Computed values

G₀W₀@r²SCAN predicts that chromium antimonate (CrSbO4) (No. 65) (start: r²SCAN) has a r2SCAN+G0W0 band gap of 2.68 eV, a minimum spin-conserving direct band gap (r2SCAN+G0W0) of 2.79 eV, a CBM exchange splitting ΔEex (G₀W₀/r²SCAN) of 0.00 eV and a quasiparticle spin splitting of the VB edge in r²SCAN-based G_0W_0 of 0.00 eV.